First-principles data

PBE gives CsK$_{3}$SeS$_{5}$ [No. 8] (remark: doubtful: it includes the strain energy of another functional's geometry) an energy of mixing from CsK3Se6 and CsK3S6 in the Cm structure of 2.447 meV/atom.

PBEsol predicts that CsK$_{3}$Se$_{5}$S [No. 1] has an energy of mixing from CsK3Se6 and CsK3S6 in the Cm structure of 0.029 meV/atom.